HISS+SOC gives PSc3Te(010) surface in P21/m (t_film = 7.8 Å) a work function of 3.43 eV.
HSE12 gives a (100) thin film of BCo2GeY (ca. 7 Å thick, in the ordered crystal's own setting, outermost Co sites occupied by Pt) a work function of 4.07 eV.
HSE06 gives As substituting for Se (site 3 of 10) in a sheet of Hf2Sn2PtSe10 (5% As) (remark: doubtful) a work function of 5.98 eV.
WC predicts that the (101) surface of Cu2SiSe4 in I-42m (9.5 Å film) has a work function of 5.54 eV.
r2SCAN+rVV10 predicts that C4Cr2NbTa(11-20) surface in R-3m (t_film = 4.6 Å) has a work function of 4.44 eV.
HSEsol predicts that a (110) thin film of Cu4RuY5 (film thickness ~7 Å) has a work function of 3.38 eV.
TASK gives a (11-20) thin film of As2Mg2Y (ca. 11 Å thick, in the ordered crystal's own setting) a work function of 2.84 eV.
v2-sregTM predicts that Ge2Ir(110) surface in Fm-3m (t_film = 16.7 Å) has a work function of 4.74 eV.
r2SCAN+SOC predicts that Al2La3Mg(110) surface in P4/mmm (t_film = 10.6 Å) has a work function of 2.84 eV.
vdW-DF3-opt1 predicts that Nb4Ta5Zr(101) surface in P4/mmm (t_film = 9.7 Å) has a work function of 3.92 eV.
r2SCAN gives a (100) film of CaMg2Cu4 (about 8 Å thick (on the ordered crystal's own axes), with Au for the outermost Cu) a work function of 4.20 eV.
LDA gives AlCoTi2(11-20) surface in R3m (t_film = 8.5 Å) (remark: doubtful) a work function of 3.24 eV.
SG4 predicts that the (110) surface of Rh4PdAl5 in P4/mmm (4.2 Å film) has a work function of 4.79 eV.
r2SCAN predicts that orthorhombic PW(010) surface (t_film = 4.8 Å) has a work function of 4.68 eV.
HSEsol predicts that AlGeNi(110) surface in F-43m (t_film = 3.9 Å) (remark: doubtful) has a work function of 4.80 eV.
PBEsol predicts that a (001) thin film of La2Rh2Zn (ca. 12 Å thick, in the ordered crystal's own setting, outermost Rh sites occupied by Cu) has a work function of 3.60 eV.
AM05 gives the (100) surface of LaAuZn2In in I-4m2 (8.7 Å film) a work function of 3.37 eV.
HSE06 predicts that RuSi3Th(100) surface in I4mm (t_film = 4.2 Å) has a work function of 4.17 eV.
PBEsol predicts that CuAl2-type NiTa2(100) surface (t_film = 9.2 Å) has a work function of 3.85 eV.
rVV10 predicts that a nanosheet of HfS2Te2V has a work function of 5.26 eV.
PBEsol+D3(BJ) gives the (11-20) surface of Al2PAs in P-6m2 (10.9 Å film) a work function of 5.55 eV.
HSE06 predicts that CN2Ti2V(001) surface in I4/mmm (t_film = 12.7 Å) has a work function of 2.93 eV.
r2SCAN gives CoFe(110) surface in Pm-3m (t_film = 7.9 Å) a work function of 4.92 eV.
r2SCAN gives CuGe2LaRh(100) surface in I-4m2 (t_film = 8.4 Å) a work function of 3.75 eV.
PBEsol gives AgGa2Pt3(110) surface in P4/mmm (t_film = 8.1 Å) a work function of 4.92 eV.
optPBE-vdW gives a (001) film of SrZn (about 12 Å thick, with Cd for the outermost Zn) a work function of 3.07 eV.
r2SCAN+rVV10 gives IrNiScTi(110) surface in F-43m (t_film = 10.9 Å) a work function of 3.94 eV.
r2SCAN gives Co3Fe2Ge(10-10) surface in P-3m1 (t_film = 3.4 Å) a work function of 3.91 eV.
vdW-DF3-opt1 predicts that CoSn4(010) surface in Ccce (t_film = 23.0 Å) has a work function of 4.42 eV.
MVS gives the (101) surface of TiHg in P4/mmm (14.4 Å film) a work function of 4.36 eV.
HSE06 predicts that AsAuN2V4(11-20) surface in P-6m2 (t_film = 4.5 Å) has a work function of 4.34 eV.
LDA predicts that HfMoN(101) surface in P4/nmm (t_film = 8.8 Å) has a work function of 4.46 eV.